{"formula": "TlInS2", "sg": "I-42d", "xc": "r²SCANh", "net moment [μB per atom]": 0.00}
{"formula": "LiHoS2", "sg": "R-3m, #166", "xc": "r2SCAN", "remark": "4f moments left out", "net moment [μB per atom]": 0.00}
{"formula": "Li2EuBe2Ge2", "sg": "R-3m, #166", "xc": "r²SCAN+rVV10", "net moment [μB per atom]": 0.00}
{"formula": "EuSn", "sg": "Cmcm, #63", "xc": "r2SCAN", "net moment [μB per atom]": 3.58}